First-principles data

When VSe2 (vanadium diselenide) (space group P-3m1) is calculated with LDA, the volume is 18.2 Å³ per atom.

We ran SevenNet-0 (machine-learned potential) on LiAg2H6 (space group P321) (remark: doubtful: it relaxed to a cell whose proportions differ from the given one's by over 8%) and found that its volume is 9.6 Å³ per atom.

When HfNbO4 (space group P21212) is calculated with PBEsol, the formation energy from the elements is -3.07 eV atom⁻¹.

We ran PBE on ZrGe2SiO8 (space group Immm) and found that its theoretical density is 5.306 g/cm³, its average nearest-neighbour interatomic distance is 1.871 Å, its lattice constant a is 5.937 Å, its b-axis lattice constant is 6.314 Å, its unit-cell edge length c is 6.555 Å and its average distance from the Zr site to its 6 nearest neighbors is 2.060 Å.

We ran PBEsol on Cs3AuS (space group P63/mmc) and found that its orientationally averaged effective hole mass (harmonic average) is 3.463 m_e.

We ran PET-MAD-S 1.6 (machine-learned potential) on In2BSb2As (space group Imm2) and found that its lowest zone-center optical phonon frequency (negative if imaginary) is 46.85 cm-1.

When an isolated sheet of MoS2 (molybdenum disulphide) (+0.8% uniaxial strain in its plane, at right angles to a shortest lattice vector) is calculated with HSE06@PBE, the electron affinity (EA) is 3.75 eV.

When ordered Ge1.5Si1.5N4 (space group Imm2) (-2.25% biaxial strain in the (001) plane, other dimensions held) is calculated with PBEsol, the average nearest-neighbour interatomic distance is 1.833 Å, the shortest Ge–neighbor distance in the first coordination shell is 1.833 Å and the d_max from Ge to its first coordination shell is 1.992 Å.

When Cs2Sn2Cl3Br3 (space group Pmmm) is calculated with PBE, the formation energy from the elements is -1.41 eV atom⁻¹.

We ran PBEsol on KLaRuO4 (space group I4mm) (+3% biaxial strain in the (001) plane) and found that its volume is 13.8 Å³ per atom.

When an isolated sheet of In3Se2S (+1% biaxial strain in its plane) is calculated with r²SCAN, the elastic strain energy is 1.544 meV/atom and the average in-plane stress σ2D (+ tensile, − compressive) is 0.746 N/m.

In the lab, YAlO3 (perovskite, Pnma) shows a formation enthalpy of -1813.4 kJ/mol, or -3.7589 eV/atom (298 K). We ran MACE-MPA-0+D3(BJ) (machine-learned potential) on YAlO3 (space group C2/m) and found that its formation energy from the elements is -3.35 eV atom⁻¹.

We ran HSE06@PBE on α-NaBH4 (space group F-43m) and found that its calculated lowest direct band-gap energy E_dir is 8.095 eV.

When ordered Cd0.2Zn0.8S0.2Se0.8 (space group Imm2) is calculated with PBEsol (remark: doubtful), the static k value is 10.3.

We ran PBEsol on HfZrVSe6 (space group P3m1) (remark: doubtful: it includes the strain energy of another functional's geometry) and found that its formation energy from the elements is -1.13 eV atom⁻¹.

We ran GFN1-xTB (tight binding) on NbWMo2S8 (space group Pmm2) and found that its lowest zone-center optical phonon frequency (negative if imaginary) is 19.22 cm-1.

We ran RPBE on ZrTaC2 (space group P4/mmm) and found that its mean density of states in a window of roughly ±0.2 eV centred on EF is 0.281 states/eV per atom and its ⟨vF⟩ is 7.589 10⁵ m/s.

When ordered Mo0.25W0.75S1.5Se0.5 (space group Cm) is calculated with PET-OMAD-S+D3(BJ) (machine-learned potential), the lowest zone-center optical phonon frequency (negative if imaginary) is 33.23 cm-1.

We ran PBE on ordered InTe0.5Se0.25S0.25 (space group Cm) (-1.5% biaxial strain in the (100) plane) and found that its calculated lowest direct band-gap energy E_dir is 0.582 eV.

When TiNbW2S4Se4 (space group P-6m2) is calculated with PBE (remark: doubtful: it includes the strain energy of another functional's geometry), the formation energy from the elements is -0.83 eV atom⁻¹.

When ordered Hf0.5Zr0.5O2 (space group Pmmn) (at 3 GPa) is calculated with PET-OMAD-S+D3(BJ) (machine-learned potential), the volume is 10.6 Å³ per atom.

When ordered GaAs0.4Sb0.6 (space group R3m) (-2% biaxial strain in the (0001) plane) is calculated with PBEsol, the volume is 25.4 Å³ per atom.

We ran rev-vdW-DF2 on GaVGe2 (space group R3m) and found that its mean density of states in a window of roughly ±0.2 eV centred on EF is 0.675 states/eV per atom and its ⟨vF⟩ is 4.480 10⁵ m/s.

When ordered Ba0.5Sr0.5TiO3 (space group Amm2) (at 8 GPa) is calculated with PET-OMAD-S (machine-learned potential), the volume is 11.7 Å³ per atom.

We ran PBEsol on Ba2Ag2PBi (space group P-6m2) (remark: doubtful) and found that its unit-cell edge length c is 8.954 Å.

We ran MACE-MPA-0 (machine-learned potential) on ZrTa7C8 (space group I4/mmm) (-1.2% biaxial strain in the (001) plane) and found that its volume is 11.2 Å³ per atom.

We ran r²SCAN on a sheet of Bi2SeTe2 (-1% uniaxial strain in its plane, at right angles to a shortest lattice vector) (remark: doubtful: the k-points may have missed a band edge, or a crossing of bands) and found that its calculated energy band gap is 1.33 eV.

When TiTaCo6 (space group P4/mmm) (+3% biaxial strain in the (100) plane) is calculated with EAM (force field), the elastic strain energy is 10.05 meV/atom and the ⟨σ∥⟩ (tension positive) is 3.932 GPa.

When NaLi3H8N4 (space group C2) (at 1.5 GPa) is calculated with PBEsol, the d_max from N to its first coordination shell is 1.032 Å and the volumetric change is -6.786 %.

When KAgBr2 (space group P-3m1) (at 3 GPa) is calculated with r²SCAN, the volumetric change is -8.422 %.

We ran r²SCAN on Zr3S4Se2 (space group P-3m1) (remark: doubtful: it includes the strain energy of another functional's geometry) and found that its formation energy from the elements is -1.71 eV atom⁻¹.

We ran SevenNet-0 (machine-learned potential) on Na2Li2OI2 (space group I4/mmm) and found that its lowest zone-center optical phonon frequency (negative if imaginary) is 31.32 cm-1.